C replacing Hf near the interface of an amorphous HfO2 layer on amorphous InGaZn4O7, 1.2 Å deep in the a-HfO2 layer measured from interface 1, bonded to 5 O by HISS (remark: one site in one model; shallow levels aren't counted; includes a wider rearrangement of the stack) → thermodynamically stable charge state with E_F at the valence band maximum of amorphous InGaZn4O7 2 e, stable charge q with the Fermi energy at the amorphous InGaZn4O7 conduction-band edge 0.00 e